Computed values

We ran HSE06 + SOC on Si0.8125Ge0.1875/Si on Si0.90625Ge0.09375(001) and found that its electron barrier from the first layer into the second is -0.114 eV, its hole barrier from the first layer into the second is 0.156 eV, its calculated first layer's gap is 1.025 eV and its calculated second layer's gap is 1.067 eV.

When the In$_{0.3125}$Al$_{0.6875}$As–In$_{0.3125}$Ga$_{0.6875}$As heterointerface, strained to InP (001) is calculated with HSE06 + SOC, the electron barrier from the first layer into the second is -0.764 eV, the hole barrier from the first layer into the second is -0.356 eV, the calculated first layer's gap is 1.709 eV and the calculated second layer's gap is 0.589 eV.

We ran HSE06 + SOC on the In$_{0.1875}$Al$_{0.8125}$As$_{0.6875}$P$_{0.3125}$–Al$_{0.25}$Ga$_{0.75}$As$_{0.625}$P$_{0.375}$ heterointerface, strained to GaAs (001) and found that its electron barrier from the first layer into the second is 0.200 eV, its hole barrier from the first layer into the second is -0.328 eV, its calculated first layer's gap is 1.976 eV and its calculated second layer's gap is 1.847 eV.

We ran HSE06 + SOC on the In$_{0.6875}$Ga$_{0.3125}$P–GaAs heterointerface, strained to GaAs (001) and found that its electron barrier from the first layer into the second is 0.006 eV, its hole barrier from the first layer into the second is -0.372 eV, its calculated first layer's gap is 1.670 eV and its calculated second layer's gap is 1.304 eV.

When the In$_{0.75}$Al$_{0.25}$As$_{0.5625}$P$_{0.4375}$–In$_{0.625}$Al$_{0.375}$As heterointerface, strained to InP (001) is calculated with HSE06 + SOC, the electron barrier from the first layer into the second is -0.028 eV, the hole barrier from the first layer into the second is -0.129 eV, the calculated first layer's gap is 1.305 eV and the calculated second layer's gap is 1.149 eV.

We ran HSE06 + SOC on the ZnSe–GaAs$_{0.9375}$Sb$_{0.0625}$ heterointerface, strained to GaAs (110) (remark: this method failed a lab check: barrier for electrons) and found that its electron barrier from the first layer into the second is -0.096 eV.

When the AlAs$_{0.875}$P$_{0.125}$–In$_{0.0625}$Al$_{0.9375}$As heterointerface, strained to GaAs (001) is calculated with HSE06 + SOC, the electron barrier from the first layer into the second is 0.066 eV, the hole barrier from the first layer into the second is -0.116 eV, the calculated first layer's gap is 1.974 eV and the calculated second layer's gap is 1.923 eV.

We ran HSE06 + SOC on In0.3125Ga0.6875As/GaP0.5625Sb0.4375 on In0.3125Ga0.6875As(001) and found that its electron barrier from the first layer into the second is 0.681 eV, its hole barrier from the first layer into the second is -0.218 eV, its calculated first layer's gap is 0.793 eV and its calculated second layer's gap is 1.256 eV.

We ran HSE06 + SOC on Al0.5Ga0.5Sb/Hg0.5Zn0.5Se0.3125Te0.6875 on GaSb(110) (remark: this method failed a lab check: barrier for electrons) and found that its electron barrier from the first layer into the second is -0.843 eV.

We ran a dielectric-dependent hybrid + SOC on BiScO3/SrHf0.5Sn0.5O3 on BiScO3(001) (remark: this method failed a lab check: barrier for electrons) and found that its electron barrier from the first layer into the second is 1.973 eV.

We ran a dielectric-dependent hybrid + SOC on the β-Al$_{1.25}$In$_{0.5}$Ga$_{0.25}$O$_{3}$–β-Al$_{0.25}$Ga$_{1.75}$O$_{3}$ heterointerface, strained to β-Al$_{1.25}$In$_{0.5}$Ga$_{0.25}$O$_{3}$ (001) and found that its electron barrier from the first layer into the second is -0.257 eV, its calculated first layer's gap is 5.581 eV and its calculated second layer's gap is 5.146 eV.

We ran HSE06 + SOC on the InP–In$_{0.75}$Al$_{0.25}$As$_{0.3125}$P$_{0.6875}$ heterointerface, strained to InP (001) and found that its electron barrier from the first layer into the second is 0.184 eV, its hole barrier from the first layer into the second is -0.063 eV, its calculated first layer's gap is 1.384 eV and its calculated second layer's gap is 1.506 eV.

When the GaN–In$_{0.0625}$Al$_{0.6875}$Ga$_{0.25}$N heterointerface, strained to GaN (0001) is calculated with HSE06 + SOC, the electron barrier from the first layer into the second is 0.610 eV, the calculated first layer's gap is 3.223 eV and the calculated second layer's gap is 4.213 eV.

We ran a dielectric-dependent hybrid + SOC on the β-Al$_{0.75}$Ga$_{1.25}$O$_{3}$–β-AlIn$_{0.25}$Ga$_{0.75}$O$_{3}$ heterointerface, strained to β-Ga$_{2}$O$_{3}$ ($\bar{2}$01) and found that its electron barrier from the first layer into the second is 0.074 eV, its calculated first layer's gap is 5.731 eV and its calculated second layer's gap is 5.746 eV.

We ran a dielectric-dependent hybrid + SOC on β-Al0.5In0.25Ga1.25O3/β-Al0.25Ga1.75O3 on β-Al0.5In0.25Ga1.25O3(001) and found that its electron barrier from the first layer into the second is -0.020 eV, its calculated first layer's gap is 5.105 eV and its calculated second layer's gap is 5.149 eV.

When the AlAs$_{0.75}$P$_{0.25}$–AlAs$_{0.5625}$P$_{0.4375}$ heterointerface, strained to AlAs$_{0.75}$P$_{0.25}$ (001) is calculated with HSE06 + SOC, the electron barrier from the first layer into the second is -0.098 eV, the hole barrier from the first layer into the second is 0.078 eV, the calculated first layer's gap is 1.999 eV and the calculated second layer's gap is 1.979 eV.